Calculated properties

Q: What does r2SCAN on r2SCAN+rVV10 geometries give for the reaction Si-O + HF → Si-F + H-O of one molecule with one Si-O bond in densified amorphous SiO2 (at the bond with the lowest transition state found) (remark: barely checked against measurements; the glass is a bond-switching model; probably about 0.2 eV too low, to judge by coupled cluster on molecules)?
A: The activation energy relative to the molecule's lowest-energy state next to the bond is 0.57 eV.

Q: What does r2SCAN with semicore states give for an O atom (bonded to 2 In, 1 Ga and 1 Zn at 1.93 to 2.22 Å) in amorphous indium gallium zinc oxide with an atomic ratio of In:Ga:Zn = 5:1:6 (sample 3, generated by quenching, no defect introduced) (remark: such values missed their lab check; a learned potential made the glass; the sign means little, as η is near 1)?
A: The ¹⁷O NMR quadrupolar coupling parameter C_Q is -2.03 MHz.

Task: estimate the r2SCAN+rVV10 result for WCl5/NiAl(110), clean surface (non-dissociative adsorption, θ = 1.08 nm⁻²).
Answer: adsorbate charge state from Bader charge analysis (net charge, electron gain negative) -1.71 e, ΔΦ 0.85 eV and modulus of the adsorbate's Hirshfeld-projected spin magnetic moment 1.77 μ_B

Q: What does r2SCAN-D4//ωB97X-D3(BJ) give for the Br⁻ + As channel in DEA to gaseous AsBr (remark: not checked against measurements)?
A: The thermochemical reaction threshold ΔE(0 K) is -0.51 eV.

Task: estimate the HSE06 result for Y migration by the vacancy mechanism in α-Al2O3 (R-3c) (path: the lowest for long-range travel, on Al's site, paired with a vacancy of Al, charge -3) (remark: a rival form or path lies close; not checked against measurements).
Answer: lowest principal component of the activation elastic dipole tensor, transition state minus the orientation average of the ground state (positive if the crystal expands) -12.7 eV, intermediate principal value of the saddle-point elastic dipole tensor relative to the orientation-averaged ground state (positive = expansive) 9.9 eV and largest principal value of the saddle-point elastic dipole tensor relative to the orientationally averaged ground-state dipole tensor (positive for lattice expansion) 26.9 eV

Q: What does RPBE on r2SCAN geometries give for aluminum diffusing by the vacancy mechanism in W2C (tungsten semicarbide) (#162) (on the W sublattice, in a pair with one W vacancy) (remark: not checked against measurements)?
A: The vacancy–solute binding energy, positive for attraction is 0.06 eV.

Task: estimate the r2SCAN+rVV10 with HSE06 band edges result for Ba on In's site in zinc-blende InAs (F-43m) (with the pure elements as reservoirs) (remark: not converged with the cell's size; not checked against measurements).
Answer: midgap formation energy 0.46 eV and defect charge state q (EF at midgap) 0.00 e

Q: What does HSE06 give for a carbon atom occupying an oxygen lattice site neighboring a nitrogen atom occupying an oxygen lattice site (CO–NO) in monoclinic gallia (charge 0, spin 1/2, on the O site with 3 Ga at a mean 1.87 Å and the O site with 3 Ga at a mean 1.87 Å, about Cs symmetry, nucleus: Ga with 5 O at 1.95 to 2.21 Å and 1 C at 2.01 Å, 2.01 Å from the atom with the most spin) (remark: this charge is never the stable one; the isotropic part lacks core polarization)?
A: The ⁶⁹Ga isotropic hyperfine coupling is -130 MHz and the dipolar hyperfine coupling T(⁶⁹Ga) (A∥ = A_iso + 2T) is 1.82 MHz.

Q: What does r2SCAN + harmonic transition-state theory give for a Si dangling bond (backed by three Si) near the interface of Si2N2O on Si(001) (1.0 Å into the Si from interface 2, total charge 0, reaction: Si• + HF → Si-F + H) (remark: one path at one site in one model; a route with other bond changes is lower; the released atom ends up bonded, not free; only H's modes are counted; no tunnelling; not checked against measurements)?
A: The factor by which the forward reaction is faster with hydrogen than with deuterium at 125 °C is 4.3, the factor by which the forward reaction is faster with hydrogen than with deuterium at 400 °C is 2.4, the H/D KIE for the reverse step at 125 °C is 2.6 and the H/D KIE for the reverse step at 400 °C is 1.9.

Q: What does PBEsol ΔSCF on HSE06+D3(BJ) geometries give for a Hf atom (bonded to 5 O at 1.93 to 2.42 Å and 1 S at 2.92 Å; 1.4 Å into the amorphous HfO2 from the interface) in a stack of amorphous HfO2 on single-layer MoS2 (remark: atoms' shifts narrowly missed their lab check; one small model of the interface; the frozen core made Hf's shifts 21% too large in test molecules)?
A: The hafnium 4f binding energy minus its average over the interior of the amorphous HfO2 layer is -0.17 eV, the Hf 4f XPS shift (initial-state part, referenced to the average peak position inside the amorphous HfO2 film) is -0.14 eV and the final-state contribution to the Hf 4f core-level shift relative to the mean line inside the amorphous HfO2 is -0.03 eV.

Q: What does ωB97M-V//ωB97X-D3(BJ) give for the gas-phase dissociation GaH(OH)2⁻ → Ga(OH)2 + H⁻ (remark: not checked against measurements)?
A: The energy of dissociation at 0 K is 2.83 eV.

Q: What does r2SCAN ΔSCF on HSE06 geometries give for an N atom (bonded to 3 Si at 1.70 to 1.72 Å; 4.7 Å from the defect's centre; 3.7 Å into the amorphous Si4O5N2 from the interface) at interstitial H (charge -1; 4.2 Å into the amorphous Si4O5N2 from the interface) in a stack of Si4O5N2 on Si(001) (remark: atoms' shifts narrowly missed their lab check; one small model of the interface)?
A: The N 1s BE shift (reference: mean peak position inside the amorphous Si4O5N2, defect absent) is -0.32 eV.

Task: estimate the PBEsol result for the Hf adatom on the C49 HfSi2(021) slab terminated by a layer of Si atoms (unreconstructed) (remark: the same calculation in r2SCAN missed its lab check on pure metals' adatoms; a lower path may exist; another, rearranged cut of this plane is lower; this ideal face wouldn't be stable in equilibrium).
Answer: energy barrier to migration parallel to [100] 1.50 eV, total activation energy of diffusion (E_form + E_mig) in the [100] direction, stoichiometric crystal at 300 °C 3.39 eV, migration barrier across [100] 2.01 eV and ΔEf + ΔEm for diffusive transport perpendicular to [100], stoichiometric crystal at 300 °C 3.91 eV

Task: estimate the r2SCAN on r2SCAN+rVV10 geometries result for the reaction Si-CH3 + HCl → Si-Cl + CH4 of one molecule with one Si-CH3 bond in porous organosilicate glass (SiCOH) with two methyl groups to three Si (modelled as Si27C18O45H54) (at one 1.83 Å bond picked as typical, with the attacked Si bonded to 3 O and 1 C, and the leaving C to 3 H and 1 Si at angles of 110°, 111° and 111° to the bond) (remark: not checked against measurements; the glass is a bond-switching model).
Answer: encounter complex energy relative to the infinitely separated molecule and glass -0.26 eV

Q: What does ωB97X-D3(BJ) give for gaseous SiI(NMe2)2⁺ (singlet, cation of: bis(dimethylamido)iodosilicon)?
A: The q_Hirshfeld(Si) is 0.53 e, the q_Hirshfeld(I) is 0.16 e and the charge per NMe2 ligand (Hirshfeld) is 0.15 e.

Q: What does r2SCAN+rVV10 give for NH2/Mo(110), clean surface (non-dissociative adsorption, θ = 0.89 nm⁻²)?
A: The surface distortion energy is 0.14 eV, the E(adsorbate in adsorbed geometry) − E(relaxed free adsorbate) is 0.02 eV, the ΔE_int of the deformed adsorbate and slab is -3.95 eV, the nonlocal vdW term of the adsorption energy is -0.16 eV, the change in vibrational zero-point energy (ZPE) due to adsorption is 0.19 eV and the maximum harmonic frequency of the adsorbate is 3507 cm-1.